Relaxed structures from a DFT study of these cases:
- B on Si's site with added H near the interface of SiO2 on Si(001) (model 3)
- B on Si's site near the interface of SiO2 on Si(001) (model 3)

They can include metastable forms and reference structures, such as a clean host or a free molecule. Learned potentials proposed many of the starting structures, and made any amorphous part.

A periodic cell (BH6O69Si132, charge -1), relaxed in HSE06:
208
Lattice="10.8886 0 0 0 10.8886 0 0.5359 0.1607 30.0152" pbc="T T T"
O 2.819 8.216 0.186
O 8.303 2.741 0.277
Si 4.398 4.096 0.647
Si 1.68 7.116 0.644
Si 1.293 1.275 0.708
Si 3.938 9.337 0.657
Si 7.25 1.582 0.797
Si 7.456 7.401 0.798
Si 9.163 9.103 0.764
Si 9.42 3.788 0.893
Si 2.83 5.421 1.862
Si 2.825 0.054 1.992
Si 8.306 5.543 2.002
Si 0.095 8.217 1.997
Si 5.577 8.233 1.963
Si 5.661 2.773 2.078
Si 8.307 10.861 2.097
Si 0.038 2.602 2.182
Si 1.469 4.106 3.314
Si 4.207 6.793 3.271
Si 4.205 1.414 3.352
Si 6.948 4.199 3.411
Si 9.694 6.823 3.399
Si 1.438 9.602 3.363
Si 6.831 9.607 3.41
Si 9.61 1.288 3.534
Si 2.834 8.186 4.635
Si 2.831 2.781 4.697
Si 0.146 5.46 4.732
Si 5.53 5.512 4.732
Si 8.256 8.214 4.694
Si 5.519 0.078 4.768
Si 8.269 2.777 4.753
Si 0.122 10.882 4.829
Si 1.468 1.431 6.089
Si 6.885 1.448 6.105
Si 9.648 4.124 6.089
Si 4.169 4.151 6.077
Si 1.487 6.86 6.056
Si 6.888 6.886 6.077
Si 9.594 9.548 6.114
Si 4.15 9.56 6.051
Si 2.811 0.046 7.41
Si 8.249 0.075 7.446
Si 5.528 2.81 7.439
Si 2.821 5.518 7.443
Si 8.258 5.506 7.396
Si 5.519 8.246 7.441
Si 10.983 8.195 7.42
Si 10.989 2.775 7.459
Si 4.157 1.432 8.745
Si 9.601 1.437 8.821
Si 1.451 4.156 8.796
Si 6.894 4.183 8.779
Si 4.158 6.894 8.818
Si 9.608 6.852 8.762
Si 1.433 9.593 8.762
Si 6.864 9.63 8.8
Si 5.494 0.131 10.137
Si 10.986 0.06 10.134
Si 2.828 2.785 10.118
Si 5.544 5.537 10.149
Si 10.948 5.503 10.128
Si 8.245 8.231 10.09
Si 8.232 2.836 10.158
Si 2.767 8.265 10.162
Si 9.601 9.576 11.444
Si 1.466 1.439 11.474
Si 6.808 1.532 11.505
Si 4.186 4.146 11.477
Si 9.599 4.189 11.532
Si 1.381 6.869 11.49
Si 6.893 6.922 11.496
Si 4.122 9.679 11.488
Si 8.198 0.09 12.677
Si 11.002 2.797 12.805
Si 2.799 5.502 12.764
Si 5.508 8.329 12.779
Si 2.788 0.133 12.914
Si 8.237 5.575 12.894
Si 10.866 8.181 12.865
Si 5.499 2.895 12.983
Si 9.549 1.411 14.004
Si 4.146 6.912 14.042
Si 1.388 9.544 14.121
Si 6.873 9.723 14.105
Si 1.47 4.164 14.165
Si 6.855 4.355 14.344
Si 4.119 1.515 14.354
Si 9.468 6.945 14.37
Si 8.329 2.831 15.411
Si 2.828 8.249 15.429
Si 10.759 10.798 15.354
Si 10.996 5.511 15.507
Si 5.581 0.152 15.578
Si 5.628 6.036 15.627
Si 2.97 3.106 15.702
Si 7.898 8.314 15.663
O 0.902 0.893 16.162
Si 4.697 9.112 16.561
Si 10.034 3.758 16.724
B 6.221 7.703 16.666
Si 7.238 1.344 16.825
Si 4.134 4.79 16.816
Si 1.71 6.678 16.775
Si 9.206 9.823 16.853
Si 0.732 2.095 17.225
O 2.247 2.682 17.16
O 8.304 0.217 17.373
O 2.868 5.688 17.374
H 4.166 9.46 17.911
H 9.528 4.17 18.049
O 0.909 7.328 18.032
O 6.774 2.279 18.086
O 4.896 4.138 18.1
O 9.861 9.126 18.198
O 11.174 1.376 18.602
Si 6.306 7.796 18.673
Si 6.237 3.62 18.819
O 7.355 4.8 18.911
O 9.401 6.6 18.929
Si 10.505 7.788 18.858
O 6.404 9.389 19.252
Si 7.899 6.252 19.491
O 4.95 7.241 19.478
Si 10.92 1.215 20.172
O 5.803 3.176 20.304
O 11.054 8.143 20.342
O 4.952 0.652 20.431
O 9.336 1.098 20.539
Si 5.836 10.176 20.563
O 0.733 10.737 20.709
O 0.662 2.511 20.861
O 3.298 2.616 20.991
Si 4.663 7.517 21.041
Si 4.837 2.146 21.079
O 8.067 6.072 21.117
O 1.772 4.775 21.428
O 3.139 7.108 21.397
O 4.929 9.089 21.369
Si 10.998 9.39 21.353
O 7.103 10.694 21.417
Si 1.911 3.158 21.629
Si 8.638 0.151 21.66
O 9.44 9.643 21.705
O 5.653 6.631 21.964
Si 2.44 5.962 22.286
Si 7.07 5.995 22.379
O 5.351 2.26 22.624
O 0.869 9.061 22.736
O 6.907 4.453 22.846
O 8.776 0.889 23.084
O 3.593 5.222 23.143
O 1.762 2.687 23.164
O 1.405 6.601 23.35
Si 6.143 3.261 23.622
O 7.628 6.878 23.617
H 2.012 3.259 23.892
Si 0.712 7.953 23.894
O 10.061 7.633 24.21
Si 8.14 1.105 24.536
O 7.166 2.385 24.509
O 5.151 3.947 24.706
Si 3.943 5.001 24.683
Si 8.663 7.146 24.814
O 7.316 10.664 24.981
O 1.385 8.492 25.249
O 2.63 4.308 25.343
O 4.275 6.418 25.368
O 9.367 1.417 25.541
O 8.85 5.735 25.598
O 8.113 8.295 25.834
O 5.567 8.724 25.771
H 2.844 10.486 25.801
Si 6.997 9.461 26.012
O 0.785 2.67 26.212
Si 4.644 7.567 26.442
Si 2.175 9.321 26.388
Si 10.194 2.183 26.682
Si 2.048 3.565 26.651
O 3.3 8.29 26.985
O 9.397 3.542 27.088
Si 9.041 5.126 27.075
O 3.201 2.629 27.271
O 5.393 4.133 27.451
O 1.142 9.855 27.527
O 6.962 10.144 27.489
O 5.46 6.805 27.623
O 1.679 4.709 27.716
O 5.409 1.428 27.756
O 10.248 5.982 27.756
O 10.409 1.1 27.87
O 7.676 5.344 27.901
Si 4.623 2.814 28.007
Si 6.094 5.417 28.164
Si 6.174 0.218 28.523
Si 0.628 5.504 28.639
Si 11.096 10.685 28.559
O 9.981 9.693 29.198
O 1.417 6.728 29.327
O 5.103 10.205 29.334
H 7.703 7.328 29.381
O 7.222 0.933 29.513
O 4.407 3.123 29.585
H 2.352 2.396 29.749
O 10.934 4.471 29.717
O 1.052 0.289 29.841
O 5.817 5.319 29.759

A periodic cell (BH6O69Si132, charge -1), relaxed in HSE06:
208
Lattice="10.8886 0 0 0 10.8886 0 0.5359 0.1607 30.0152" pbc="T T T"
O 2.815 8.19 0.179
O 8.308 2.709 0.278
Si 4.419 4.116 0.635
Si 1.662 7.095 0.626
Si 3.938 9.31 0.648
Si 1.299 1.291 0.73
Si 7.245 1.558 0.795
Si 7.468 7.391 0.811
Si 9.16 9.118 0.773
Si 9.423 3.781 0.853
Si 2.835 5.414 1.868
Si 2.826 0.027 1.993
Si 8.324 5.524 2.008
Si 0.098 8.206 1.997
Si 5.581 8.215 1.976
Si 5.672 2.773 2.076
Si 8.3 10.851 2.128
Si 0.04 2.616 2.187
Si 1.489 4.088 3.337
Si 4.222 6.769 3.295
Si 4.219 1.391 3.353
Si 6.975 4.169 3.429
Si 9.714 6.798 3.411
Si 1.455 9.569 3.379
Si 6.84 9.573 3.442
Si 9.627 1.279 3.547
Si 2.849 2.744 4.72
Si 2.85 8.159 4.669
Si 8.274 8.174 4.726
Si 5.527 0.051 4.793
Si 8.287 2.747 4.79
Si 0.165 5.436 4.762
Si 5.553 5.476 4.759
Si 0.14 10.856 4.845
Si 1.496 1.386 6.125
Si 6.906 1.404 6.141
Si 4.197 4.104 6.109
Si 9.676 4.087 6.13
Si 1.513 6.822 6.097
Si 6.922 6.833 6.124
Si 4.168 9.529 6.096
Si 9.622 9.508 6.143
Si 11.017 2.727 7.501
Si 5.552 2.759 7.487
Si 2.851 5.468 7.483
Si 8.293 5.45 7.468
Si 5.546 8.2 7.478
Si 11.009 8.154 7.466
Si 2.831 10.895 7.476
Si 8.274 10.911 7.485
Si 4.191 1.387 8.822
Si 1.49 4.099 8.845
Si 6.929 4.104 8.849
Si 9.657 6.801 8.833
Si 1.457 9.534 8.832
Si 6.897 9.569 8.849
Si 9.634 1.375 8.866
Si 4.199 6.834 8.863
Si 5.534 0.063 10.204
Si 2.861 2.747 10.2
Si 8.267 2.74 10.236
Si 11.012 5.443 10.203
Si 5.581 5.472 10.208
Si 2.812 8.197 10.22
Si 8.269 8.167 10.155
Si 10.995 10.883 10.207
Si 1.497 1.369 11.53
Si 9.602 9.505 11.534
Si 6.861 1.414 11.614
Si 4.231 4.109 11.575
Si 9.638 4.118 11.583
Si 1.474 6.792 11.583
Si 6.938 6.835 11.572
Si 4.173 9.598 11.559
Si 11.031 2.726 12.86
Si 2.918 5.485 12.941
Si 10.901 8.09 12.898
Si 5.557 8.236 12.864
Si 8.189 10.83 12.868
Si 5.557 2.826 13.046
Si 8.285 5.483 12.974
Si 2.826 10.944 12.963
Si 9.578 1.341 14.079
Si 1.406 9.456 14.141
Si 1.522 4.084 14.214
Si 4.309 6.897 14.298
Si 6.877 9.493 14.335
Si 4.18 1.431 14.387
Si 6.913 4.26 14.445
Si 9.555 6.841 14.431
Si 10.823 10.739 15.386
Si 8.349 2.716 15.521
Si 2.799 8.206 15.535
Si 11.053 5.406 15.575
Si 3.024 3.023 15.717
Si 5.545 10.912 15.682
Si 5.834 5.927 15.881
Si 8.052 8.086 15.877
O 1.008 0.815 16.162
Si 10.091 3.653 16.778
Si 7.239 1.179 16.896
Si 4.188 4.684 16.851
Si 1.742 6.579 16.864
Si 4.072 9.559 16.931
Si 9.313 9.734 16.895
Si 0.808 2.014 17.225
O 2.317 2.614 17.188
B 6.866 7.14 17.292
O 2.945 5.613 17.41
O 8.336 10.959 17.406
H 3.203 10.441 17.76
O 4.886 3.936 18.117
H 9.694 4.038 18.146
O 6.722 2.027 18.187
O 0.996 7.211 18.16
O 10.002 9.078 18.235
Si 5.552 8.35 18.265
O 11.212 1.298 18.587
O 7.44 4.541 18.719
Si 6.253 3.446 18.806
O 9.425 6.516 18.8
Si 7.813 6.144 18.888
Si 10.535 7.69 18.892
O 6.098 9.675 19.157
O 4.837 7.417 19.452
Si 10.913 1.196 20.154
O 5.841 3.176 20.334
O 10.978 8.055 20.411
O 9.322 1.115 20.5
O 7.601 6.343 20.547
O 4.767 0.774 20.591
Si 5.685 10.328 20.582
O 0.685 10.7 20.69
O 0.651 2.513 20.814
O 3.266 2.853 21.006
Si 4.569 7.632 21.03
Si 4.766 2.296 21.146
Si 10.922 9.37 21.343
O 7.039 10.782 21.328
O 1.62 4.875 21.428
O 3.052 7.181 21.386
O 4.846 9.193 21.392
Si 8.583 0.174 21.6
Si 1.823 3.26 21.613
O 9.356 9.648 21.646
Si 7.017 6.126 22.041
O 5.527 6.739 21.979
Si 2.362 6.029 22.278
O 6.966 4.573 22.549
O 5.278 2.462 22.683
O 0.803 9.117 22.733
O 8.728 0.883 23.039
O 1.636 2.771 23.139
O 3.508 5.236 23.102
O 7.804 6.922 23.238
O 1.39 6.673 23.394
Si 6.229 3.487 23.505
H 2.081 3.233 23.852
Si 0.696 8.032 23.914
O 10.063 7.703 24.256
O 7.26 2.585 24.365
Si 8.1 1.211 24.472
O 5.35 4.292 24.61
Si 3.962 5.101 24.629
Si 8.594 7.203 24.618
O 7.171 10.846 24.96
O 1.387 8.611 25.24
O 2.777 4.234 25.336
O 4.125 6.548 25.312
O 9.342 1.454 25.483
O 8.707 5.829 25.495
O 7.94 8.374 25.551
O 5.44 8.834 25.752
Si 6.891 9.559 25.908
H 2.845 10.577 25.876
O 0.785 2.698 26.168
Si 4.56 7.64 26.42
Si 2.147 9.406 26.417
Si 10.173 2.238 26.613
Si 2.063 3.573 26.623
O 9.37 3.615 26.951
Si 8.984 5.196 26.957
O 3.239 8.352 27.035
O 3.153 2.621 27.337
O 5.346 4.127 27.422
O 6.947 10.151 27.432
O 5.406 6.814 27.541
O 1.084 9.923 27.532
O 1.647 4.76 27.628
O 10.212 6.018 27.658
O 10.357 1.172 27.832
O 5.392 1.422 27.762
O 7.632 5.374 27.823
Si 4.603 2.807 28.017
Si 6.05 5.434 28.1
Si 6.173 0.202 28.504
Si 0.577 5.52 28.565
Si 11.042 10.768 28.552
O 9.946 9.765 29.216
O 1.373 6.71 29.318
O 5.119 10.17 29.324
H 7.719 7.3 29.396
O 7.221 0.905 29.508
O 4.44 3.117 29.599
O 10.871 4.466 29.624
O 5.79 5.345 29.705
O 1.01 0.379 29.822
H 2.407 2.427 29.817

A periodic cell (BH6O69Si132, net moment 1 μB), relaxed in HSE06:
208
Lattice="10.8886 0 0 0 10.8886 0 0.5359 0.1607 30.0152" pbc="T T T"
O 2.831 8.174 0.179
O 8.329 2.702 0.264
Si 1.687 7.082 0.638
Si 1.287 1.238 0.714
Si 4.397 4.084 0.664
Si 9.157 9.064 0.744
Si 3.942 9.298 0.652
Si 7.261 1.559 0.784
Si 7.464 7.352 0.774
Si 9.451 3.742 0.881
Si 2.83 5.393 1.867
Si 5.59 8.186 1.94
Si 8.329 5.499 1.973
Si 0.099 8.184 1.973
Si 2.83 10.898 1.98
Si 5.678 2.746 2.065
Si 8.312 10.822 2.074
Si 0.056 2.567 2.19
Si 4.226 1.366 3.324
Si 1.489 4.063 3.311
Si 4.228 6.748 3.253
Si 1.453 9.549 3.344
Si 6.981 4.151 3.389
Si 9.717 6.774 3.369
Si 6.849 9.555 3.383
Si 9.627 1.23 3.514
Si 2.854 8.134 4.611
Si 2.857 2.726 4.672
Si 8.292 2.72 4.729
Si 0.164 5.413 4.713
Si 5.555 5.457 4.7
Si 8.279 8.16 4.658
Si 5.538 10.912 4.738
Si 0.141 10.824 4.804
Si 4.204 4.088 6.043
Si 1.516 6.801 6.03
Si 6.92 6.822 6.032
Si 4.179 9.499 6.018
Si 1.497 1.368 6.052
Si 6.912 1.383 6.074
Si 9.675 4.062 6.057
Si 9.62 9.481 6.081
Si 0.132 2.708 7.416
Si 5.557 2.743 7.403
Si 8.282 5.44 7.352
Si 2.856 5.45 7.405
Si 11.009 8.131 7.385
Si 5.557 8.175 7.392
Si 2.838 10.869 7.368
Si 8.28 10.893 7.408
Si 4.187 1.356 8.7
Si 1.491 4.078 8.748
Si 6.933 4.109 8.734
Si 9.634 6.778 8.714
Si 1.469 9.523 8.717
Si 9.643 1.361 8.773
Si 4.208 6.818 8.768
Si 6.904 9.545 8.753
Si 2.858 2.7 10.075
Si 8.275 2.755 10.1
Si 10.981 5.424 10.06
Si 5.585 5.454 10.104
Si 2.818 8.19 10.094
Si 8.283 8.151 10.053
Si 5.526 10.927 10.071
Si 11.029 10.878 10.09
Si 1.506 1.356 11.445
Si 6.855 1.423 11.418
Si 4.229 4.051 11.421
Si 1.437 6.785 11.392
Si 9.658 9.493 11.392
Si 4.16 9.598 11.434
Si 9.654 4.097 11.465
Si 6.932 6.834 11.453
Si 8.251 10.898 12.61
Si 2.81 5.398 12.675
Si 5.529 8.237 12.725
Si 11.04 2.715 12.771
Si 8.3 5.473 12.819
Si 10.974 8.109 12.778
Si 5.54 2.751 12.89
Si 2.835 10.932 12.879
Si 9.588 1.32 13.961
Si 4.124 6.821 13.959
Si 6.911 9.626 14.04
Si 1.532 4.071 14.122
Si 1.446 9.465 14.107
Si 6.932 4.159 14.202
Si 9.622 6.827 14.231
Si 4.165 1.418 14.322
Si 10.803 10.732 15.318
Si 8.378 2.719 15.392
Si 5.664 5.781 15.38
Si 11.081 5.428 15.465
Si 2.847 8.142 15.451
Si 8.129 8.204 15.471
Si 5.66 0.092 15.56
Si 3.022 3.02 15.672
B 6.347 7.54 15.95
O 0.925 0.824 16.153
Si 4.929 8.887 16.209
Si 10.072 3.706 16.672
Si 7.282 1.262 16.843
Si 4.188 4.71 16.778
Si 1.734 6.583 16.82
Si 9.251 9.752 16.8
O 2.284 2.617 17.126
Si 0.761 2.046 17.194
O 2.955 5.634 17.368
O 8.301 10.973 17.372
H 9.569 4.143 17.991
O 6.795 2.181 18.109
O 4.986 4.12 18.069
O 0.92 7.167 18.109
O 9.925 9.041 18.108
H 4.414 7.759 18.265
O 11.176 1.372 18.581
Si 6.277 3.536 18.83
O 7.429 4.687 18.92
O 6.814 7.247 18.919
Si 10.508 7.739 18.871
O 9.355 6.591 18.953
Si 5.435 8.028 19.301
O 5.638 9.666 19.408
Si 7.883 6.15 19.465
Si 10.917 1.345 20.163
O 5.806 3.156 20.317
O 11.003 8.223 20.335
O 9.332 1.302 20.542
O 0.684 2.695 20.724
O 0.667 10.851 20.741
O 4.598 0.827 20.826
Si 5.569 10.434 20.851
O 3.27 3.042 21.068
O 7.911 6.15 21.076
Si 4.722 2.392 21.235
O 7.027 10.993 21.217
Si 10.883 9.494 21.326
O 1.643 5.06 21.453
Si 4.773 7.746 21.486
Si 8.563 0.325 21.588
Si 1.797 3.433 21.615
O 3.216 7.302 21.636
O 9.303 9.776 21.563
O 5.02 9.317 21.917
Si 2.407 6.126 22.399
O 5.692 6.749 22.371
Si 7.162 6.085 22.499
O 5.28 2.538 22.745
O 0.694 9.167 22.73
O 7.064 4.538 22.951
O 8.665 0.962 23.061
O 1.512 2.909 23.109
O 3.504 5.239 23.187
O 1.414 6.78 23.482
O 7.958 6.983 23.565
Si 6.194 3.423 23.738
H 1.933 3.321 23.868
Si 0.766 8.169 23.988
Si 8.088 1.13 24.549
O 7.125 2.426 24.59
O 10.209 7.831 24.578
Si 3.902 5.069 24.73
O 5.254 4.212 24.783
Si 8.773 7.229 24.928
O 7.27 10.673 24.958
O 1.627 8.868 25.14
O 2.669 4.211 25.343
O 4.08 6.508 25.414
O 9.34 1.405 25.529
O 8.883 5.779 25.64
O 5.52 8.735 25.762
O 8.054 8.314 25.893
Si 6.943 9.484 26.011
H 3.021 10.719 26.114
O 0.756 2.635 26.2
Si 4.584 7.615 26.48
Si 2.272 9.512 26.473
Si 10.16 2.175 26.679
Si 2.014 3.533 26.651
O 9.376 3.543 27.073
Si 9.01 5.122 27.106
O 3.296 8.388 27.079
O 3.126 2.601 27.344
O 5.292 4.134 27.473
O 1.115 9.913 27.535
O 6.92 10.174 27.475
O 1.616 4.736 27.633
O 5.419 6.804 27.612
O 5.363 1.433 27.773
O 10.351 1.111 27.886
O 7.608 5.305 27.868
O 10.176 5.97 27.861
Si 4.562 2.804 28.047
Si 6.034 5.409 28.159
Si 6.142 0.227 28.528
Si 0.612 5.478 28.646
Si 11.045 10.7 28.573
O 9.948 9.668 29.177
O 1.426 6.688 29.325
O 5.092 10.191 29.337
H 7.714 7.276 29.357
O 7.208 0.93 29.502
O 4.384 3.101 29.628
H 2.35 2.331 29.735
O 10.998 4.394 29.717
O 5.787 5.316 29.76
O 0.972 0.281 29.881

A periodic cell (BH6O69Si132, charge +1), relaxed in HSE06:
208
Lattice="10.8886 0 0 0 10.8886 0 0.5359 0.1607 30.0152" pbc="T T T"
O 2.829 8.177 0.186
O 8.326 2.703 0.273
Si 1.68 7.088 0.641
Si 1.291 1.241 0.722
Si 4.385 4.095 0.659
Si 3.941 9.3 0.656
Si 7.253 1.563 0.788
Si 7.46 7.357 0.784
Si 9.149 9.072 0.751
Si 9.45 3.75 0.871
Si 2.823 5.397 1.873
Si 8.328 5.5 1.977
Si 0.093 8.188 1.978
Si 5.585 8.187 1.95
Si 2.831 10.898 1.989
Si 5.668 2.751 2.062
Si 8.302 10.825 2.086
Si 0.058 2.578 2.187
Si 4.227 1.364 3.331
Si 1.488 4.064 3.321
Si 4.224 6.746 3.261
Si 6.978 4.147 3.39
Si 9.716 6.771 3.375
Si 1.453 9.546 3.35
Si 6.845 9.551 3.398
Si 9.629 1.235 3.512
Si 2.85 8.127 4.621
Si 2.854 2.719 4.68
Si 8.287 2.713 4.733
Si 0.16 5.408 4.723
Si 5.553 5.449 4.704
Si 8.276 8.15 4.668
Si 0.137 10.821 4.806
Si 5.533 10.907 4.752
Si 1.515 6.792 6.042
Si 6.919 6.805 6.043
Si 4.173 9.488 6.032
Si 1.495 1.356 6.06
Si 6.913 1.374 6.084
Si 4.204 4.077 6.05
Si 9.672 4.05 6.067
Si 9.62 9.473 6.086
Si 5.554 2.729 7.415
Si 11.017 2.692 7.425
Si 2.855 5.436 7.413
Si 8.277 5.419 7.37
Si 11.004 8.12 7.396
Si 5.555 8.157 7.401
Si 2.828 10.853 7.384
Si 8.279 10.878 7.417
Si 4.186 1.339 8.71
Si 9.633 6.76 8.725
Si 1.459 9.505 8.74
Si 9.643 1.34 8.786
Si 1.493 4.059 8.754
Si 6.931 4.082 8.759
Si 4.211 6.796 8.781
Si 6.906 9.523 8.76
Si 2.854 2.678 10.084
Si 8.274 2.719 10.126
Si 5.581 5.428 10.127
Si 10.982 5.402 10.065
Si 8.279 8.129 10.067
Si 2.818 8.167 10.104
Si 5.525 10.902 10.075
Si 11.016 10.857 10.12
Si 6.85 1.371 11.445
Si 4.23 4.011 11.441
Si 1.443 6.756 11.399
Si 9.645 9.46 11.426
Si 4.156 9.584 11.442
Si 1.506 1.336 11.461
Si 9.659 4.073 11.47
Si 6.939 6.805 11.473
Si 2.798 5.353 12.687
Si 5.512 8.204 12.726
Si 8.229 10.845 12.671
Si 11.034 2.69 12.784
Si 8.312 5.443 12.831
Si 10.988 8.079 12.79
Si 5.537 2.698 12.911
Si 2.841 10.915 12.894
Si 9.589 1.289 13.986
Si 4.12 6.779 13.951
Si 1.527 4.036 14.144
Si 1.455 9.447 14.114
Si 6.869 9.56 14.11
Si 6.948 4.106 14.192
Si 9.652 6.786 14.24
Si 4.162 1.377 14.369
Si 5.685 5.731 15.342
Si 10.828 10.72 15.332
Si 8.383 2.692 15.414
Si 2.847 8.095 15.442
Si 11.092 5.398 15.498
Si 8.185 8.153 15.507
Si 3.019 2.998 15.696
Si 5.643 10.942 15.656
B 6.411 7.467 15.921
O 0.951 0.814 16.165
Si 4.927 8.809 16.284
Si 10.072 3.683 16.7
Si 4.202 4.695 16.778
Si 1.752 6.555 16.845
Si 9.285 9.75 16.82
Si 7.305 1.248 16.887
Si 0.764 2.03 17.213
O 2.285 2.615 17.157
O 3.004 5.646 17.395
O 8.323 10.955 17.398
O 5.022 4.104 18.047
H 9.571 4.111 18.022
H 4.649 8.244 17.951
O 0.966 7.172 18.132
O 9.965 9.036 18.116
O 6.828 2.171 18.15
O 11.147 1.347 18.581
Si 6.302 3.542 18.839
O 7.441 4.709 18.906
O 9.385 6.591 18.921
O 6.849 7.271 18.867
Si 10.544 7.737 18.886
Si 5.571 8.187 19.227
Si 7.92 6.16 19.447
O 5.877 9.777 19.42
Si 10.901 1.337 20.169
O 5.817 3.201 20.327
O 11.007 8.214 20.356
O 9.32 1.298 20.568
O 0.678 2.689 20.706
O 0.662 10.845 20.736
O 4.628 0.864 20.772
Si 5.618 10.498 20.877
O 3.263 3.054 21.019
O 7.956 6.189 21.053
Si 4.717 2.425 21.219
Si 4.694 7.774 21.347
Si 10.884 9.495 21.341
O 7.024 0.15 21.403
O 1.625 5.048 21.44
O 3.167 7.284 21.495
Si 1.794 3.424 21.598
O 9.301 9.771 21.57
Si 8.594 0.336 21.66
O 4.953 9.326 21.807
O 5.664 6.758 22.129
Si 2.398 6.13 22.354
Si 7.116 6.103 22.433
O 5.242 2.545 22.738
O 0.711 9.194 22.74
O 6.996 4.557 22.867
O 8.775 0.961 23.124
O 1.542 2.884 23.088
O 3.524 5.29 23.151
O 1.43 6.804 23.438
O 7.792 6.995 23.577
Si 6.173 3.442 23.71
H 1.929 3.314 23.857
Si 0.723 8.154 23.971
O 10.129 7.772 24.419
O 7.144 2.461 24.53
Si 8.098 1.157 24.573
Si 3.891 5.098 24.706
O 5.243 4.233 24.76
Si 8.704 7.232 24.89
O 7.245 10.715 24.954
O 1.503 8.802 25.2
O 2.65 4.244 25.308
O 4.081 6.535 25.388
O 9.306 1.426 25.6
O 8.836 5.797 25.627
O 5.516 8.754 25.756
O 8.059 8.357 25.86
Si 6.934 9.514 26.004
H 2.949 10.695 26.022
O 0.744 2.667 26.196
Si 4.575 7.634 26.47
Si 2.224 9.501 26.467
Si 2.008 3.565 26.631
Si 10.158 2.209 26.715
O 9.373 3.581 27.09
Si 8.999 5.159 27.103
O 3.282 8.405 27.06
O 3.132 2.637 27.311
O 5.311 4.143 27.466
O 6.915 10.191 27.471
O 1.616 4.767 27.617
O 5.402 6.815 27.602
O 1.113 9.938 27.561
O 5.349 1.441 27.779
O 10.179 6.009 27.832
O 10.373 1.154 27.925
O 7.606 5.347 27.88
Si 4.559 2.822 28.037
Si 6.028 5.428 28.158
Si 6.135 0.237 28.531
Si 0.604 5.5 28.631
Si 11.04 10.72 28.599
O 9.933 9.689 29.187
O 1.419 6.699 29.329
O 5.093 10.192 29.342
H 7.705 7.286 29.368
O 7.202 0.939 29.504
O 4.365 3.123 29.616
H 2.347 2.315 29.721
O 10.974 4.411 29.691
O 5.771 5.333 29.758
O 0.962 0.272 29.921
